1. Ta2O3(TeO3)2 in P21/c, Tb_{Te} defect, at (0.46, 0.06, 0.83) on a 4e lattice site: r2SCAN with HSE06 band edges zero-phonon energy for electron capture at a centre of charge 0 3.37 eV, reorganisation energy λ for electron capture by a centre of charge 0 1.67 eV, avg. phonon energy (e⁻ capture at q = 0) 58 meV, lower bound to the Huang-Rhys S factor for electron capture at a centre in charge state 0 28.6, classical electron capture barrier for charge state 0 0.43 eV, PL peak position for radiative electron capture by the 0 charge state 1.70 eV
2. NiS2 in R-3m: r2SCAN+rVV10 nearest-neighbour bond length d(Ni–S) 2.25 Å
3. ErIrGa in Pnma, pair of Ga_Ir and Ir_Ga antisite defects, charge: 0: r²SCAN formation energy of a close antisite pair 1.62 eV
4. Ba3ZnON2(100) slab in P4/mmm, terminated by half a plane of Ba2O over BaZnN2: r²SCAN (remark: The ionisation energy lies outside the usual range, so it may be wrong) isotropic part of the surface stress tensor (positive for tension) 0.3 N/m
5. TlPt2Se3 in P-3m1, Br_{Se} defect, under the most favorable growth conditions for the defect: r2SCAN with HSE06 band edges (remark: further charges may be stable) E_form (EF at midgap) 1.29 eV
6. ZnSiAsP in Cc, V_{Zn} defect, under the most favorable growth conditions for the defect: r2SCAN with HSE06 band edges (remark: further charges may be stable) defect formation energy at the valence band maximum (q = +2) 2.50 eV, defect formation energy at the valence band maximum (q = +1) 3.01 eV, defect formation energy at the valence band maximum (q = 0) 2.82 eV, defect formation energy at the valence band maximum (q = -1) 2.85 eV, defect formation energy at the valence band maximum (q = -2) 3.31 eV
7. NiScON(001) slab in P4/mmm, terminated by ScN over NiO and, on the other side, terminated by NiO over ScN: r²SCAN mean surface energy γ 1.44 J m⁻², occupied surface-state level above the bulk VBM 0.17 eV, unoccupied surface-state depth (Ec − Ess) 0.11 eV, average isotropic surface stress (positive = tensile) 3.5 N/m
8. DyCd3 in Cmcm, (010) surface, ending in Cd over Dy: r²SCAN vertical relaxation of surface cadmium (negative towards the centre of the slab) -0.12 Å
9. Sb2(SO4)3 in P21/c, N_{O} defect, at (0.16, 0.56, 0.4) on a 4e lattice site: r2SCAN with HSE06 band edges number of unpaired spins in charge state +1 0.00, number of unpaired spins in charge state 0 1, number of unpaired spins in charge state -1 0.00
10. huntite-type NdGa3(BO3)4, V_{B} defect, Wyck. 9e, frac. coords 0.44 0 0.5, defect's lowest-energy growth limit: r2SCAN with HSE06 band edges E_form (EF at midgap) 2.20 eV
11. BiScMoO6(11-24) slab in P-31c, terminated by O over O and BiScMoO2, from the bulk band edges: r²SCAN EA 5.13 eV
12. Zn2TeSe in Cm, V_{Zn} defect, Wyckoff 2a (0, 0, 0), at the chemical potential limit that most favors the defect: r2SCAN+rVV10 with HSE06 band edges (remark: further charges may be stable) E_form (EF at midgap) 0.74 eV
13. Ca2Ge3O8 in C2/m, Sb_{Ge} defect, site multiplicity 4, Wyckoff letter h, frac. coords 0 0.26 0.5: r2SCAN with HSE06 band edges number of unpaired spins in charge state +1 0.00, number of unpaired spins in charge state 0 1, number of unpaired spins in charge state -1 0.00
14. HoTaO4 in C2/c, H_{i} defect: HSE06 (remark: 4f levels left out) (1+/1−) transition level above the valence band 4.13 eV, (1+/1−) transition level below the conduction band 1.58 eV
15. BiCuW2O8 in P-1, N on O's site, site 2i at 0.46 0.3 0.52: r2SCAN with HSE06 band edges (remark: further charges may be stable) (0/1−) acceptor level above the valence band 0.57 eV, (0/1−) acceptor level below the conduction band 1.78 eV
16. C in Fd-3m, B on C's site next to interstitial H: HSE06 Eb (EF at the VBM, isolated defects minus complex) 2.60 eV, Eb (EF at midgap, isolated defects minus complex) 1.49 eV, Eb (EF at the CBM, isolated defects minus complex) -1.17 eV, Eb (neutral defects, isolated defects minus complex) 4.14 eV